Ca(NH₃)₂Br₂ (space group C2/m, #12) by r²SCAN + SOC → valence-band spin splitting 0.00 meV, valence-band spin-splitting coefficient α 0.00 eV Å, spin splitting Δ_CB 0.00 meV, conduction-band spin-splitting constant α 0.00 eV Å
Na2C3O2 (space group C2/c) by r²SCAN + SOC → valence-band spin splitting 0.00 meV, valence-band spin-splitting coefficient α 0.00 eV Å, spin splitting Δ_CB 0.00 meV, conduction-band spin-splitting constant α 0.00 eV Å
BaNbAsO6 (space group P312) by r²SCAN + SOC → valence-band spin splitting 7 meV, valence-band spin-splitting coefficient α 0.13 eV Å, spin splitting Δ_CB 0.00 meV
K₂CuIBr₆ (space group I4/mmm, #139) by r²SCAN + SOC → valence-band spin splitting 0.00 meV, valence-band spin-splitting coefficient α 0.00 eV Å, spin splitting Δ_CB 0.00 meV, conduction-band spin-splitting constant α 0.00 eV Å
C11H8N4O7 (space group P-1) by r²SCAN + SOC → valence-band spin splitting 0.00 meV, valence-band spin-splitting coefficient α 0.00 eV Å, spin splitting Δ_CB 0.00 meV, conduction-band spin-splitting constant α 0.00 eV Å
Zn2AsCl (space group I-42d) by r²SCAN + SOC → valence-band spin splitting 28 meV, spin splitting Δ_CB 0.00 meV
SiO₂ (space group Cmc2₁, #36) by r²SCAN + SOC → valence-band spin splitting 1 meV, spin splitting Δ_CB 0.00 meV
HgCdTe₂ (space group P4̄m2, #115) by r²SCAN + SOC → valence-band spin splitting 3 meV, spin splitting Δ_CB 0.00 meV, conduction-band spin-splitting constant α 0.82 eV Å
CsRbSb₂Se₄ (space group C2, #5) by r²SCAN + SOC → valence-band spin splitting 0.00 meV, spin splitting Δ_CB 9 meV
TlThBr₅ (space group Immm, #71) by r²SCAN + SOC → valence-band spin splitting 0.00 meV, valence-band spin-splitting coefficient α 0.00 eV Å, spin splitting Δ_CB 0.00 meV, conduction-band spin-splitting constant α 0.00 eV Å
MgCdO₂ (space group R3̄m, #166) by r²SCAN + SOC → valence-band spin splitting 0.00 meV, valence-band spin-splitting coefficient α 0.00 eV Å, spin splitting Δ_CB 0.00 meV, conduction-band spin-splitting constant α 0.00 eV Å
AlTa(PO₄)₂(SO₄) (space group Cc, #9) by r²SCAN + SOC → valence-band spin splitting 0.00 meV, spin splitting Δ_CB 15 meV, conduction-band spin-splitting constant α 0.12 eV Å